PBEsol gives WMoRuNi (space group Pmm2, orthorhombic) (under uniaxial strain of -0.8% in the [010] direction) an average volume per atom of 13.7 Å³ per atom.
r2SCAN predicts that Ca2CuF8 (space group C2/m, monoclinic) ((010)-plane biaxial strain: +3%, cell clamped out of plane) has a maximum spin magnetic moment on a single atom of 0.600 μB, a strain energy E_s of 11.47 meV per atom and a half-trace of the in-plane stress tensor (compression negative) of 5.061 GPa.
rev-vdW-DF2 gives TaSn2PtTe8 (space group P3m1, trigonal) a lattice parameter a of 4.013 Å, a unit-cell parameter c of 24.81 Å, a mass per unit volume of 7.840 g cm⁻³ and a mean distance to the closest neighbouring atom of 2.881 Å.
DSH gives AlNbO4 (space group P21212, orthorhombic) ((100) in-plane biaxial strain of +0.5%) a theoretical min. direct gap of 4.847 eV.
optB88-vdW gives Sr3Y4O9 (space group R3, rhombohedral) (remark: doubtful) a hole effective mass (harmonic mean over directions) of 1.849 m₀.
HSE06 gives CdIrF6 (space group R-3) a ΔH_f of -1.90 eV/atom.
PET-OMat-S (machine-learned potential) gives Nb2V2Si4As3P (space group I4mm, tetragonal) a polycrystalline shear modulus in the Voigt-Reuss-Hill approximation of 105.4 GPa, an E_VRH of 257.8 GPa, a C11 of 334.2 GPa, a C12 of 48.04 GPa, a C13 of 81.51 GPa and a C33 of 303.4 GPa.
HSE06 predicts that Ta4Ni (space group I4/m, tetragonal) has an average DOS within approximately ±0.2 eV of the Fermi level of 0.813 states/eV per atom.